First-principles data

Compound	Symmetry	System	Functional	Remark	Result
CdTe	F-43m, no. 216	in tension along [100], other stresses relaxed	r2SCAN meta-GGA	on a k-mesh that may miss the band edges; past the first instability in r2SCAN	calculated E_gap (tensile strain = 47.5%) 0.00 eV
electron-impact cracking of CH2FO gas to HCOF⁺ + H + 2e⁻	-	parent molecule: fluoromethoxy radical	PBE0-D3(BJ)//ωB97X-D3(BJ)	not checked against measurements	minimum energy thermochemically required for the reaction at 0 K 12.66 eV
substitutional gallium (Ga_Hf) near the interface in an amorphous HfO2-on-InGaZn4O7 stack, both layers amorphous	-	3.8 Å into the amorphous HfO2 from interface 1, at a site bonded to 7 O, Fermi level at the VBM of amorphous InGaZn4O7, against α-Ga and hcp Hf	HISS	one site in one model; includes a wider rearrangement of the stack; its depth differs with its charge; a hybrid's energy for a metal is a doubtful reference; not checked against measurements	formation energy of the defect with charge q = +1 5.11 eV; formation energy of the defect with charge q = -1 9.41 eV
amorphous In-Ga-Zn oxide (In:Ga:Zn = 4:1:1)	-	O atom (bonded to 4 In; 2.71 Å from the defect) at interstitial H (charge -1; as H on metal; nearest metals In at 1.8 Å, In at 2.0 Å, In at 2.9 Å, In at 3.0 Å and Ga at 3.0 Å)	r2SCAN meta-GGA	not checked against measurements; a learned potential made the glass; usually not the lowest form at this charge; without the cell's charged background, about 0.2 eV higher per unit of positive charge; with the core hole its sign may differ	initial-state O 1s core-level binding energy shift relative to the O average in the defect-free film -0.28 eV; O 1s binding energy shift in the initial-state approximation, relative to the same atom without the defect -0.36 eV
amorphous In-Ga-Zn oxide (In:Ga:Zn = 2:1:1)	-	O atom (bonded to 1 In, 1 Ga and 1 Zn at 1.84 to 2.14 Å), defect-free, quenched sample 3	LAK on r2SCAN geometries	such values missed their lab check; a learned potential made the glass	C_Q(¹⁷O) -3.34 MHz
monoclinic ZrO2	P21/c	Si on Zr's site next to interstitial F, charge -1, atom: F with 1 Si at 1.54 Å, part of the defect	PBEsol ΔSCF on r2SCAN geometries	such values missed their lab check, which had only other elements	F 1s XPS chemical shift vs. F on the O site (q = +1) -0.47 eV
pristine W(110)	-	reaction Mo(NtBu)2(NMe2)2 → Mo(NtBu)2(NMe2)* + NMe2* (Mo(NtBu)2(NMe2)2 = bis(tert-butylimido)bis(dimethylamido)molybdenum) at a full inhibitor layer of 3-hexyne (bound by hexyne → C6H9* + ½ H2; 3.4 per nm²), less one molecule per cell,, 1.48 nm² cell	optB88-vdW//r2SCAN+rVV10	not checked against measurements; a product has no bond to the surface, and might desorb; other bonds change too; the inhibitors move aside, over an unknown barrier	reaction energy from the separated reactants to the adsorbed products -0.13 eV
transformation of surface-bound Ti(NH)F2 into surface-bound Ti(HF)NF on the nitrogen/titanium-terminated (100) face of TiN	-	-	optB88-vdW//rev-vdW-DF2	this method puts whole depositions too far uphill	ΔE_rxn (species adsorbed separately) 2.67 eV
near-interfacial oxygen vacancy in the GeO2/Ge(001) system	-	2.1 Å into the amorphous GeO2 from interface 1, total charge 0, reaction: Ge-Ge + H2 → Ge-H + H-Ge	HSE06 hybrid DFT	one path at one site in one model; may include a change elsewhere in the stack; not checked against measurements	relative energy of the initial state (zero: separated neutral site and H2 gas molecule) 0.26 eV; apparent reaction barrier measured from the isolated neutral site and gaseous H2 2.88 eV; formation energy of the final state from the neutral site and gas-phase H2 0.89 eV
amorphous In-Ga-Zn-O (In:Ga:Zn = 1:3:2)	-	O atom (neighbours Zn at 1.90 Å (which has 3 O), Zn at 1.98 Å (4 O), Zn at 1.98 Å (4 O), Zn at 2.07 Å (4 O); 2.48 Å from the defect) at an O vacancy holding one H (charge +1; as H on metal; the missing O was bonded to 1 In, 1 Ga and 2 Zn; nearest metals Ga at 1.7 Å, Zn at 2.1 Å, Zn at 2.3 Å, In at 2.8 Å and Ga at 3.5 Å)	r2SCAN ΔSCF	not checked against measurements; a learned potential made the glass; without the cell's charged background, about 0.2 eV higher per unit of positive charge	O 1s core-level binding energy shift relative to the O average in the defect-free film -0.19 eV
a-In-Ga-O (In:Ga = 2:1) containing an H_i defect	-	180-atom sample no. 2, Fermi level at the conduction band minimum, against ½H2	HSE06 (relaxed in HSE06)	a learned potential made the glass; the activation energy is too high, to judge by measurements	E_f + Em (lowest formation energy, long-range migration barrier), q = +1 0.16 eV
PbSe	Fm-3m, no. 225	anion-centered coherent twin boundary (CTB) on (111)	LDA on r2SCAN geometries	not checked against measurements	planar fault energy 120 mJ/m²
w-AlN	-	B on the Al site (B_{Al}), charge +1, spin 1/2, about Cs symmetry	HSE06 hybrid DFT	-	N↑ − N↓ summed over all Al atoms 0.01 electrons; N↑ − N↓ summed over all B atoms 0.00 electrons; N↑ − N↓ summed over all N atoms 0.99 electrons
surface reaction MoCl_ad → Mo_ad + Cl_ad on Si/Mo(110) (Si precoverage 14.3 atoms nm⁻²)	-	1.12 nm² cell	harmonic transition-state theory on rev-vdW-DF2	this method missed its lab check on clean surfaces' barriers; the surface itself rearranges; the barrier may be too high, as the path starts above the reactants' lowest state	base-10 logarithm of the forward reaction rate constant in s⁻¹ at 200 °C 5.8; base-10 logarithm of the forward reaction rate constant in s⁻¹ at 300 °C 6.9; base-10 logarithm of the forward reaction rate constant in s⁻¹ at 400 °C 7.7; log10 kb (s⁻¹ per site, unit coverages) at 300 °C 8.9
gaseous Cu(NMe2)	-	-	PBE0-D3(BJ)	-	dipole moment 2.34 D; highest occupied molecular orbital eigenvalue, ε_HOMO -5.20 eV; calculated HOMO-LUMO energy gap 2.99 eV; zero-point vibrational correction 211.9 kJ mol⁻¹; molar entropy under standard conditions of pressure, 298 K 315 J/(mol K); harmonic IR peak position of the most intense band 2937 cm-1
polar orthorhombic (Pca21) HfO2 with Mo on 6.25% of the cation sites and compensating vacancies on 3.12% of the cation sites	-	stress-free, one quasi-random Hf29Mo2O64 cell	r2SCAN+rVV10	-	cell volume divided by the number of cation sites 32.93 Å3; average polar distortion amplitude per anion, measured from the fluorite positions 0.294 Å
CO-covered N-terminated ε-TaN(10-11) surface	-	1.12 nm² cell	optB88-vdW//rev-vdW-DF2	not checked against measurements; the surface itself rearranges; at best metastable in rev-vdW-DF2; a forced packing, past saturation	coverage-averaged adsorption energy at 15.2/nm², per adsorbate, negative when stable -0.50 eV
amorphous In-Ga oxide (In:Ga = 3:1)	-	O atom (bonded to 4 In; 3.38 Å from the defect) at an O vacancy holding two H (charge +2; as one H on metal and a hydroxyl; the missing O was bonded to 2 In and 2 Ga; nearest metals Ga at 2.0 Å, In at 2.2 Å, Ga at 2.2 Å, In at 2.7 Å and Ga at 3.4 Å)	r2SCAN meta-GGA	not checked against measurements; a learned potential made the glass; without the cell's charged background, about 0.2 eV higher per unit of positive charge; with the core hole its sign may differ	initial-state O 1s core-level binding energy shift relative to the O average in the defect-free film 0.30 eV; O 1s binding energy shift in the initial-state approximation, relative to the same atom without the defect 0.28 eV
amorphous InGaZnO4 (a-InGaZnO4)	-	O atom (bonded to 1 In, 1 Ga and 2 Zn; 2.92 Å from the defect) at interstitial H (charge -1; as a hydroxyl; nearest metals Zn at 2.4 Å, Zn at 2.4 Å, Zn at 2.5 Å, In at 2.7 Å and Ga at 2.8 Å)	r2SCAN meta-GGA	not checked against measurements; a learned potential made the glass; metals trap two of the electrons, and in HSE06 such forms are almost never as stable as charge +1; includes a lasting rearrangement of the glass; without the cell's charged background, about 0.2 eV higher per unit of positive charge; with the core hole its sign may differ	initial-state O 1s core-level binding energy shift relative to the O average in the defect-free film -0.26 eV; O 1s binding energy shift in the initial-state approximation, relative to the same atom without the defect -0.04 eV
monoclinic (P21/c) HfO2 with N on 3.12% of the anion sites and F on 3.12% of the anion sites	-	stress-free, Hf32O60N2F2 cell	r2SCAN+rVV10	-	lattice angle β 99.5 degrees; cell volume divided by the number of cation sites 34.42 Å3
6-atom Ir nucleus on a Co(0001) substrate	-	lowest heaped or upright form	RPBE	-	minimum intra-cluster Ir-Ir bond length 2.50 Å; distance to the nearest surface Co atom 2.41 Å; net Bader charge of the cluster -1.26 e; μ_spin(cluster), Hirshfeld 4.2 μB; adhesion energy relative to the free cluster frozen in its supported geometry (positive = bound) 12.55 eV
tetragonal BaTiO3	P4mm, no. 99	B on the Ba site (B_{Ba})	r2SCAN meta-GGA	the perfect host is probably unstable at 0 K	net atomic charge of B from Bader analysis, defect charge state +1 2.39 e
rutile-phase TiO2	-	(101) film strained 25% of the way to the lattice of RuO2, space group P21/c	DFT (PBEsol)	not checked against measurements; its symmetry isn't settled	calculated E_gap 1.9 eV
MgO(110) surface	Fm-3m, no. 225	16.3 Å slab, with a stepped cut in a cell of 4.20 × 5.93 Å, for the outermost O atom	r2SCAN meta-GGA	-	QTAIM atomic charge -1.66 e; d_min(O-Mg) 2.02 Å
amorphous Ga-Zn oxide (Ga:Zn = 1:2)	-	Zn atom (bonded to 4 O; 3.57 Å from the defect) at interstitial H (charge -1; as H on metal; nearest metals Zn at 1.6 Å, Zn at 1.7 Å, Zn at 2.9 Å, Ga at 3.0 Å and Zn at 3.2 Å)	HSE06 on r2SCAN geometries	such values missed their lab check; a learned potential made the glass; usually not the lowest form at this charge	nuclear quadrupole coupling constant C_Q of ⁶⁷Zn 27.7 MHz
the gas-phase reaction W(NEtMe)5 → W(NHMe)(NEtMe)4 + C2H4	-	-	PBE0-D3(BJ)	-	size of the imaginary frequency along the reaction coordinate at the transition state 1190 cm-1; dTS(C-H), breaking bond 1.618 Å; dTS(N-C), breaking bond 1.525 Å; interatomic distance between nitrogen and hydrogen in the transition state, for the bond that forms 1.180 Å
TiOBr⁺ + Br dissociation pathway of isolated TiOBr2⁺	-	-	ωB97M-V//ωB97X-D3(BJ)	not checked against measurements	D(0 K) 1.46 eV
the gas-phase addition MoO2Cl2 + HCl → MoO(OH)Cl3	-	-	ωB97X-D3(BJ)	-	Hirshfeld partial charge on the Mo atom of the first reactant 0.89 e; d(H–Cl) of the reacting bond in the second reactant 1.28 Å; H-Cl Mayer BO (reacting bond, reactant 2) 0.99
non-crystalline HfO2 with 6.7 surface OH groups per square nanometer	-	reaction O-H* + Hf(NMe2)4 → O-Hf(NMe2)3* + HNMe2 (Hf(NMe2)4 = tetrakis(dimethylamido)hafnium) at a full inhibitor layer of benzenethiol (bound by PhSH + OH* → C6H5S* + H2O; 4.2 per nm²), less one molecule per cell,, 1.19 nm² cell	HSE06-D3(BJ)//r2SCAN+rVV10	not checked against measurements; a surface atom is drawn up, over an unknown barrier; one patch of a glass that a learned potential made; the separated products may be too high	ΔE_rxn (separated reactants → separated products) -0.04 eV
yttrium- and niobium-codoped HfO2, space group Pbcn (No. 60), cation-site fractions 6.25% Y and 6.25% Nb	-	stress-free, one quasi-random Hf28Y2Nb2O64 cell	r2SCAN+rVV10	not checked against measurements	E − E_Pca2_1 63.1 meV per formula unit
the gas-phase dissociative ionization e⁻ + Mo(O)H2 → MoH2 + O⁺ + 2 e⁻	-	-	PBE0-D3(BJ)//ωB97X-D3(BJ)	not checked against measurements	minimum energy thermochemically required for the reaction at 0 K 19.99 eV
Si at the Σ9 (221)[1-10] symmetric tilt grain boundary in fcc Ir	-	interstitial, 2.25 solute atoms per nm²	r2SCAN + Landauer transport	this method missed its lab check on pure metals' clean boundaries; may not be converged	excess specific resistance relative to the clean boundary 0.082 fΩ m²; ASR (area-specific resistance) 0.716 fΩ m²; average electron reflection coefficient 58.4 %; specific Landauer conductance (per unit area) 0.8155 ×10¹⁵ S/m²